Q: What does HSE06 give for KNbSe₃ (space group Cmc2₁)?
A: The net spin moment is 0.00 μB/atom.

Q: What does r2SCAN give for AgScS2 (space group R3m)?
A: The net spin moment is 0.00 μB/atom.

Task: estimate the r2SCAN result for MgMn2S3 (space group P63/mcm).
Answer: net spin moment 0.00 μB/atom

Q: What does r2SCAN give for As₄EuRh₄Sr (space group P4/mmm)?
A: The net spin moment is 0.00 μB/atom.

Task: estimate the r2SCAN result for CuF₄Mn (space group I4/mcm).
Answer: net spin moment 0.67 μB/atom

Task: estimate the PBE result for Y3Te4 (space group R-3m).
Answer: net spin moment 0.00 μB/atom

Task: estimate the r2SCAN+U result for KMoF4 (space group P21/c) (remark: the magnetic order is undecided).
Answer: net spin moment 0.50 μB/atom

Task: estimate the r2SCAN+rVV10 result for CsFeSnS3 (space group Fmm2).
Answer: net spin moment 0.00 μB/atom

Q: What does r2SCAN give for LiMnSb (space group F4̄3m)?
A: The net spin moment is 0.00 μB/atom.

Q: What does r2SCAN give for BeZrN2 (space group Pnma)?
A: The net spin moment is 0.00 μB/atom.

Q: What does r2SCAN give for Li₇Rh (space group Fmm2)?
A: The net spin moment is 0.00 μB/atom.

Task: estimate the r2SCAN result for TlY₃ (space group Pm3̄m).
Answer: net spin moment 0.47 μB/atom

Q: What does PBE give for LiPdRhF6 (space group R3)?
A: The net spin moment is 0.22 μB/atom.

Q: What does r2SCAN give for AsHo₂Se₂Th (space group Immm) (remark: 4f moments left out)?
A: The net spin moment is 0.00 μB/atom.

Task: estimate the r2SCAN result for FeMn₂O₆Ta (space group R3).
Answer: net spin moment 0.00 μB/atom

Q: What does r2SCAN give for Mn₂Pt₃Sb₃Ti (space group Cc)?
A: The net spin moment is 1.00 μB/atom.

Task: estimate the r2SCAN result for Li₅Sn (space group Cmcm).
Answer: net spin moment 0.15 μB/atom

Task: estimate the PBE result for Be₂H₂O₁₂S₃ (space group C2).
Answer: net spin moment 0.00 μB/atom

Task: estimate the r2SCAN result for Al₂Li (space group Fd3̄m).
Answer: net spin moment 0.00 μB/atom

Task: estimate the r2SCAN0 result for KCaF3 (space group R-3c).
Answer: net spin moment 0.00 μB/atom

Task: estimate the r2SCAN result for Ba₂Bi₂Mn (space group Ibam).
Answer: net spin moment 0.00 μB/atom

Task: estimate the HSEsol result for BaCdS₂ (space group Pnma).
Answer: net spin moment 0.00 μB/atom

Task: estimate the r2SCAN result for Cl₃CsCuO₄ (space group Cmcm).
Answer: net spin moment 0.00 μB/atom

Task: estimate the r2SCAN result for Be₂GdNi₃ (space group P6/mmm).
Answer: net spin moment 1.19 μB/atom